DFT results

According to r²SCAN, BiIn₇Mg₄ (C2/m, No. 12) has a reflectance (450 nm) of 85 %, a reflectance (550 nm) of 83 %, a reflectance (633 nm) of 84 % and a reflectance (650 nm) of 84 %.
According to r²SCAN, PdIr₂Ni (R3̄m, No. 166) has a reflectance (450 nm) of 69 %, a reflectance (550 nm) of 73 %, a reflectance (633 nm) of 78 % and a reflectance (650 nm) of 78 %.
At the r²SCAN level, Ba2AgGeSi2 (Fmmm) shows a reflectance (450 nm) of 39 %, a reflectance (550 nm) of 43 %, a reflectance (633 nm) of 41 % and a reflectance (650 nm) of 41 %.
According to r2SCAN+rVV10, IrCo₃Se₈ (C2/m, No. 12) has a reflectance (450 nm) of 47 %, a reflectance (550 nm) of 48 %, a reflectance (633 nm) of 47 % and a reflectance (650 nm) of 46 %.
At the r²SCAN level, B2 nickel monosilicide shows a reflectance (450 nm) of 47 %, a reflectance (550 nm) of 67 %, a reflectance (633 nm) of 71 % and a reflectance (650 nm) of 72 %.
According to r2SCAN+rVV10, BiSrBa (F4̄3m, No. 216) has a reflectance (450 nm) of 36 %, a reflectance (550 nm) of 26 %, a reflectance (633 nm) of 23 % and a reflectance (650 nm) of 22 %.
At the r²SCAN level, Ni2InGa (P4/mmm) shows a reflectance (450 nm) of 39 %, a reflectance (550 nm) of 49 %, a reflectance (633 nm) of 48 % and a reflectance (650 nm) of 47 %.
At the r²SCAN level, InHo (Pm3̄m, No. 221) shows a reflectance (450 nm) of 64 %, a reflectance (550 nm) of 61 %, a reflectance (633 nm) of 61 % and a reflectance (650 nm) of 62 %.
According to r²SCAN, Al₉Cu₂Ba (I4₁/amd, No. 141) has a reflectance (450 nm) of 72 %, a reflectance (550 nm) of 75 %, a reflectance (633 nm) of 78 % and a reflectance (650 nm) of 78 %.
According to r²SCAN, PtHfSi₂ (Cmcm, No. 63) has a reflectance (450 nm) of 49 %, a reflectance (550 nm) of 55 %, a reflectance (633 nm) of 59 % and a reflectance (650 nm) of 59 %.
At the r²SCAN level, Y8CP3S4 (R-3m) shows a reflectance (450 nm) of 25 %, a reflectance (550 nm) of 24 %, a reflectance (633 nm) of 16 % and a reflectance (650 nm) of 14 %.
According to r²SCAN, Sr2Zn4AlGe3 (P-4m2) has a reflectance (450 nm) of 56 %, a reflectance (550 nm) of 48 %, a reflectance (633 nm) of 48 % and a reflectance (650 nm) of 48 %.
According to r²SCAN, Fe6CN (R-3) has a reflectance (450 nm) of 51 %, a reflectance (550 nm) of 55 %, a reflectance (633 nm) of 55 % and a reflectance (650 nm) of 55 %.
According to r²SCAN, Ca2YHfP4 (P2/m) has a reflectance (450 nm) of 31 %, a reflectance (550 nm) of 35 %, a reflectance (633 nm) of 35 % and a reflectance (650 nm) of 36 %.
According to r²SCAN, AgSc₃C (I4/mcm, No. 140) has a reflectance (450 nm) of 51 %, a reflectance (550 nm) of 49 %, a reflectance (633 nm) of 42 % and a reflectance (650 nm) of 40 %.
At the r²SCAN level, Sr2YPt4Ge3 (P-4m2) shows a reflectance (450 nm) of 43 %, a reflectance (550 nm) of 47 %, a reflectance (633 nm) of 43 % and a reflectance (650 nm) of 43 %.
At the r²SCAN level, Au₅LaGe₂ (Immm, No. 71) shows a reflectance (450 nm) of 51 %, a reflectance (550 nm) of 51 %, a reflectance (633 nm) of 56 % and a reflectance (650 nm) of 56 %.
According to r²SCAN, SrNi2P2 (I4/mmm) has a reflectance (450 nm) of 30 %, a reflectance (550 nm) of 40 %, a reflectance (633 nm) of 52 % and a reflectance (650 nm) of 55 %.
According to r²SCAN, AlAuCu₂Sc₄ (R3̄m, No. 166) has a reflectance (450 nm) of 42 %, a reflectance (550 nm) of 44 %, a reflectance (633 nm) of 47 % and a reflectance (650 nm) of 48 %.
At the r²SCAN level, Heusler SnPd₂Ho shows a reflectance (450 nm) of 25 %, a reflectance (550 nm) of 56 %, a reflectance (633 nm) of 58 % and a reflectance (650 nm) of 59 %.
At the r2SCAN+U level, FeBi₃Ba₄O₁₂ (Im3̄m, No. 229) shows a reflectance (450 nm) of 21 %, a reflectance (550 nm) of 20 %, a reflectance (633 nm) of 19 % and a reflectance (650 nm) of 19 %.
According to r²SCAN, Ga₄Ir₅Ru (P4/mmm, No. 123) has a reflectance (450 nm) of 50 %, a reflectance (550 nm) of 56 %, a reflectance (633 nm) of 62 % and a reflectance (650 nm) of 62 %.
According to r²SCAN, L12 Pb₃La has a reflectance (450 nm) of 66 %, a reflectance (550 nm) of 71 %, a reflectance (633 nm) of 72 % and a reflectance (650 nm) of 72 %.
At the r2SCAN+rVV10 level, SnSb₃ (Pmm2, No. 25) shows a reflectance (450 nm) of 81 %, a reflectance (550 nm) of 80 %, a reflectance (633 nm) of 79 % and a reflectance (650 nm) of 79 %.
At the r²SCAN level, TaZr₂B₆ (P6/mmm, No. 191) shows a reflectance (450 nm) of 47 %, a reflectance (550 nm) of 46 %, a reflectance (633 nm) of 50 % and a reflectance (650 nm) of 50 %.
According to r²SCAN, PdY₆Se₅ (C2/m, No. 12) has a reflectance (450 nm) of 21 %, a reflectance (550 nm) of 36 %, a reflectance (633 nm) of 53 % and a reflectance (650 nm) of 54 %.
At the r²SCAN level, Al₃AgMg₃Ge₂ (P6̄2m, No. 189) shows a reflectance (450 nm) of 65 %, a reflectance (550 nm) of 57 %, a reflectance (633 nm) of 63 % and a reflectance (650 nm) of 64 %.
At the r²SCAN level, In₂AuRh (P4/mmm, No. 123) shows a reflectance (450 nm) of 51 %, a reflectance (550 nm) of 59 %, a reflectance (633 nm) of 59 % and a reflectance (650 nm) of 58 %.
At the r²SCAN level, hexagonal Pd₂Ge shows a reflectance (450 nm) of 54 %, a reflectance (550 nm) of 59 %, a reflectance (633 nm) of 54 % and a reflectance (650 nm) of 53 %.
At the r²SCAN level, Ni20Ga3B6 (Fm-3m) shows a reflectance (450 nm) of 43 %, a reflectance (550 nm) of 54 %, a reflectance (633 nm) of 59 % and a reflectance (650 nm) of 59 %.
According to r2SCAN+rVV10, Bi₄Au₂Pt (Cmmm, No. 65) has a reflectance (450 nm) of 55 %, a reflectance (550 nm) of 56 %, a reflectance (633 nm) of 56 % and a reflectance (650 nm) of 58 %.
At the r²SCAN level, InZn₁₁Au (C2/m, No. 12) shows a reflectance (450 nm) of 84 %, a reflectance (550 nm) of 84 %, a reflectance (633 nm) of 84 % and a reflectance (650 nm) of 83 %.